An O atom (neighbours Zn at 2.06 Å (which has 4 O), Zn at 2.17 Å (5 O), In at 2.22 Å (6 O), In at 2.29 Å (6 O), In at 2.29 Å (6 O)) in non-crystalline In-Zn oxide of metal composition In:Zn = 1:1 (pristine structure from quench run 6, 1 eV line broadening, absolute energy scale set by the measured peak of ZnO) was studied in LAK with a full core hole on r²SCAN geometries (remark: not checked against measurements; a learned potential made the glass), where its O K-edge XAS peak cross-section (1st of 2 peaks) equals 1.08 Mb and its O K-edge XAS intensity at the top of peak 2 of 2 (as a cross section) equals 0.87 Mb.

Within HSE06 on r²SCAN geometries, an O atom (bonded to 1 In and 3 Zn; 2.24 Å from the defect) at an O vacancy holding one H (charge -1; as H on metal; the missing O was bonded to 3 In and 1 Zn; nearest metals In at 2.0 Å, Zn at 2.4 Å, In at 2.4 Å, In at 2.5 Å and Zn at 2.9 Å) in amorphous phase of In-Ga-Zn-O with 2:1:3 cation stoichiometry (remark: such values missed their lab check; a learned potential made the glass; metals trap two of the electrons, and in HSE06 such forms are almost never as stable as charge +1; includes a lasting rearrangement of the glass) is found to have a C_Q (e²qQ/h) of ¹⁷O of 2.98 MHz.

the F_O substitution in amorphous HfO2 and amorphous SiO2 stacked between TiN(001) electrodes with 1.7 more O atoms per nm² (5.4 Å from the electrode's outer plane at interface 1 (with the amorphous HfO2), in the amorphous HfO2, at a site bonded to 4 Hf, 8.6×10¹³ per cm²) was studied in HSE (remark: one site in one model; includes another atom's leaving its site; includes a wider rearrangement of the stack; not checked against measurements), where its ΔEf at the gate-electrode Fermi level, F2 and O2 molecules as references equals -0.42 eV.

hydrolytic cleavage of the Ge–O bond in a Ge(OH)3-OSiH3 cluster representing the oxide of SiGe in water (associative mechanism, in pure water, 4 extra water molecules treated explicitly) was studied in r²SCAN-D4/SMD//B3LYP-D4 (remark: this method missed its lab check), where its ΔGRC relative to isolated reactants (T = 25 °C) equals 8.1 kJ mol⁻¹, its relative free energy ΔG of the adduct IM1 at 25 °C (separated reactants taken as zero) equals 22.7 kJ mol⁻¹, its G_rel of intermediate 2 (adduct, 25 °C, reference: reactants at infinite separation) equals 32.6 kJ mol⁻¹, its G_rel of the 3rd intermediate (adduct, T = 25 °C, zero at isolated reactants) equals 35.7 kJ mol⁻¹ and its ΔG of the product complex vs. separated reactants (25 °C) equals 16.8 kJ mol⁻¹.

the reaction SiH2I2* → SiH2I* + I* on Si-terminated TaSi2(10-12) precovered with 7.9 Br per nm² (1.53 nm² cell) was studied in harmonic transition-state theory on optB88-vdW//rev-vdW-DF2 (remark: the same calculation in rev-vdW-DF2 missed its lab check on clean surfaces' barriers; the surface itself rearranges; the layer rearranges into a higher form than its reference, and a lower one may exist; an adsorbed state may be short-lived; the layer has a lower arrangement that the search missed; may include a further rebuilding of the surface; only an estimate, as no saddle converged), where its log10 of the reverse rate constant in s⁻¹ at 300 °C, per site at unit coverages equals -3.7.

An O atom (bonded to 4 In; 3.98 Å from the defect) at interstitial H (charge -1; as a hydroxyl; nearest metals Ga at 2.3 Å, Ga at 2.6 Å, In at 2.6 Å, In at 2.9 Å and Ga at 3.1 Å) in amorphous In-Ga oxide (In:Ga = 1:1) was studied in r²SCAN (remark: not checked against measurements; a learned potential made the glass; metals trap two of the electrons, and in HSE06 such forms are almost never as stable as charge +1; includes a lasting rearrangement of the glass; without the cell's charged background, about 0.2 eV higher per unit of positive charge; with the core hole its sign may differ), where its initial-state chemical shift of the O 1s binding energy from its mean in the defect-free film equals 0.35 eV and its initial-state O 1s core-level shift (CLS) from the same atom's binding energy in the pristine structure equals 0.02 eV.

Within optB88-vdW on rev-vdW-DF2 geometries, an ordered monolayer of the alcohol C8H18O (R-OH → RO* + ½ H2, R = octyl) on unmodified TiN (100) surface (remark: this kind of calculation missed its lab check) is found to have a packing density with the lowest energy per molecule among 3.2, 3.74 and 4.48 of 3.74 molecules/nm².

Within DD-RSH-CAM, interstitial chlorine (Cl_i) in Si2CN4 (Aea2) (remark: this charge state isn't settled) is found to have a closest chlorine–carbon distance, charge state -3 of 1.85 Å.

a vacuum-separated ZrO2 (101) slab containing 6 cation planes and constructed from the tetragonal structure (space group P42/nmc) (indexed on a 3.6 × 3.6 × 5.2 Å cell, with 2 H2O taken up on each face, doped with 1 La for Zr and 1 interstitial H per 45 Å² cell, dopants in the second cation layer) was studied in one-shot HSE06 on r²SCAN+rVV10 orbitals and geometries (remark: the same calculation in r2SCAN+rVV10 missed its lab check), where its segregation energy E_seg relative to the centre of the film (negative if favourable) equals -0.496 eV per La.

Within PBEsol on r²SCAN geometries, the recoil ejection of AlCl from the surface of α-Al2O3(0001), initially bare, with O replaced by 2 Cl at 2.9 per nm² (kick along the outward normal to the group fragment of 1 Al and 1 Cl as a whole, which has 2 Al-O and 2 Al-Cl bonds to the surface and whose Al lies 1.64 Å below the highest atom, 1.37 nm² cell at 0 K) (remark: not checked against measurements) is found to have a frozen-atom removal energy (to take neutral fragment of 1 Al and 1 Cl far away with every atom frozen) of 9.65 eV.

Within r²SCAN, a pair made of an oxygen-site vacancy and a magnesium-for-silicon substitution (VO–MgSi) in α-quartz SiO2 (P3221) (M_tot = 0 μ_B at q = +2, M_tot = 1 μ_B at q = +1, metastable state at q = +1) (remark: it has rearranged away from the named sites; an unsure charge correction; this method missed its lab check) is found to have an ε(+/2+) − Ev of 0.66 eV and an Ec − ε(+/2+) of 5.95 eV.

zirconium at the coincidence-lattice interface between Ru(0001) and the Ta-terminated (0001) face of WC-type TaN (one solute atom per 1.01 nm², with TaN strained 2.2% and 2.2% to fit a 16:13 surface-cell match at 13.9° rotation) was studied in GGA-PBEsol (remark: the same calculation in r2SCAN missed its lab check; an idealized interface, with no sites tried inside the TaN; the conductor would break within itself first), where its ΔW_sep per solute atom (Rice-Wang), solute on the TaN fracture surface, negative for embrittlement equals 0.58 eV.

the reaction Mo((CH3)3CN)2(N(CH3)2)2* → Mo((CH3)3CN)2(CH3NCH2)(N(CH3)2)* + H* on Mo/Si-terminated tetragonal MoSi2(110) was studied in r²SCAN+rVV10//rev-vdW-DF2 (remark: this method puts whole depositions too far uphill), where its reaction energy for separately adsorbed reactants and products equals 0.14 eV.

Within r²SCAN, an O atom (bonded to 2 Ga and 1 Zn; 3.17 Å from the defect) at interstitial H (charge +1; as a hydroxyl; nearest metals Ga at 2.4 Å, Ga at 2.5 Å, Ga at 2.5 Å, Zn at 3.0 Å and Ga at 3.1 Å) in non-crystalline Ga-Zn oxide of metal composition Ga:Zn = 5:1 (remark: such values missed their lab check; a learned potential made the glass; the sign means little, as η is near 1) is found to have a C_Q (e²qQ/h) of ¹⁷O of 4.57 MHz and a η (EFG) of 0.95.

A carbon-for-zinc substitution (CZn) in ZnTe (charge state 0, 1×10²⁰ defects per cm³) was studied in HSE06 (partly with r²SCAN force constants) + T-matrix and Boltzmann transport (remark: the same calculation in r2SCAN missed its lab check; from a small supercell, whose images affect the defect strongly), where its κ_lat(200 K) equals 12.6 W m⁻¹ K⁻¹, its κ_lat(400 K) equals 7.52 W m⁻¹ K⁻¹ and its κ_lat(600 K) equals 5.24 W m⁻¹ K⁻¹.

An O atom (of a hydroxyl; neighbours Ga at 1.91 Å (which has 4 O), Zn at 2.02 Å (4 O), In at 2.53 Å (5 O); H at 0.975 Å; 0.98 Å from the defect) at interstitial H (charge +1; as a hydroxyl; nearest metals Ga at 2.4 Å, Zn at 2.5 Å, Ga at 2.9 Å, In at 3.0 Å and In at 3.0 Å) in amorphous phase of In-Ga-Zn-O with 1:3:2 cation stoichiometry (broadening = 1 eV, energy calibrated to expt. ZnO peak) was studied in LAK with a full core hole on r²SCAN geometries (remark: not checked against measurements; a learned potential made the glass), where its height of the only peak in the O K-edge absorption cross-section equals 1.63 Mb.

Interstitial nitrogen (N_i) in GaAs (in the lowest-energy configuration along its migration path) was studied in HSE (remark: the same calculation in r2SCAN missed its lab check), where its algebraically smallest eigenvalue of Pij, the elastic dipole tensor, in the -1 charge state with EF at the valence-band edge (positive if the crystal expands) equals -1.1 eV, its intermediate principal double-force moment of the defect (elastic dipole, positive = expansive), charge -1, Fermi level at the top of the valence band equals 4.1 eV and its largest principal value of the elastic dipole tensor in charge state -1 with the Fermi level at the VBM (positive for lattice expansion) equals 11.3 eV.

Within HSE06-D3(BJ)//r²SCAN+rVV10, the reaction MgCl2* → Mg vacancy + MgCl2(g) at a top Mg atom (originally bonded to 3 O and 3 F) on fluorinated MgO(111), with 13.1 F per nm² (surface unit cell of 1.22 nm²) (remark: not checked against measurements; a state may be metastable) is found to have a desorption energy of the etching product of 5.45 eV.

Cu on Zn's site next to Na on Zn's site in wurtzite ZnO (P63mc) (charge -1, spin 1/2, about Cs symmetry, nucleus: Cu with 4 O at 1.86 to 2.00 Å, part of the defect and with the most spin) was studied in DD-PBE0 on HSE06 geometries (remark: not checked against measurements), where its e²Qq/h for ⁶³Cu equals 118 MHz.

a shorted capacitor of tetragonal (P4mm) PbTiO3 (001) between Al(001) electrodes (16 cation planes thick, ending in TiO2 below and PbO above, fcc Al strained to fit the film, abrupt single-domain model, polarized away from the top interface, planes counted from the interface that the polarization points away from) was studied in r²SCAN+rVV10 (remark: not checked against measurements; an electrode reconstructed), where its mean Bader charge per cation in cation plane 7 equals 1.43 e, its mean Bader charge per cation in cation plane 8 equals 2.30 e, its mean Bader charge per cation in cation plane 9 equals 1.43 e, its mean Bader charge per cation in cation plane 10 equals 2.29 e, its mean Bader charge per cation in cation plane 11 equals 1.43 e and its mean Bader charge per cation in cation plane 12 equals 2.28 e.

the gas-phase oxidative addition Rh(EtCp) + HI → RhH(EtCp)I was studied in ωB97X-D3(BJ), where its I–H distance in the product (broken bond) equals 2.86 Å, its Mayer bond index for the cleaved I-H bond in the product equals 0.03, its Rh-I distance in the product (new bond) equals 2.54 Å, its Mayer bond index for the Rh-I bond formed in the product equals 0.97, its Rh-H distance in the product (new bond) equals 1.56 Å and its Mayer bond index for the Rh-H bond formed in the product equals 0.90.

Within harmonic transition-state theory on RPBE//rev-vdW-DF2, the reaction SiH3CH3* → SiH2CH3* + H* on Si-terminated IrSi(011) (axes b < a < c) precovered with 7.6 Si per nm² (1.57 nm² surface supercell) is found to have a log10 of the reverse rate constant in s⁻¹ at 300 °C, per site at unit coverages of 2.3 and a log10 of the probability of reaction per surface impingement from the gas at 300 °C of -8.2.

Within r²SCAN+rVV10 on rev-vdW-DF2 geometries, an ordered monolayer of the phosphonic acid C12H27O3P (R-PO(OH)2 → RPO3H* + ½ H2, R = dodecyl) on pristine Ru(0001) (remark: not checked against measurements; a small difference, which magnifies errors) is found to have a ΔE per added molecule (3.17 → 3.97 molecules/nm², ΔE < 0 favorable) of -3.7 eV and a ΔE per added molecule (3.97 → 4.54 molecules/nm², ΔE < 0 favorable) of -4.1 eV.

Within r²SCAN, C substituting for Si at the coincidence interface of C54 TiSi2(001) with Ti-terminated TiN(111) (one solute atom per 1.38 nm², matched at 7:19 surface cells, rotated by 4.2°, TiN strained by -3.1% and -3.6%, with a the shortest axis and c the longest) (remark: not checked against measurements; an idealized interface, with no sites tried inside the TiN; may not be fully relaxed; the host has moments that may be an artifact; the interface was relaxed in a higher electronic state; the solute relaxes over 1 Å off that site) is found to have a segregation energy from its most stable form, off the lattice sites beside an empty Si site, in bulk TiSi2 (negative if bound) (most stable site) of -2.31 eV.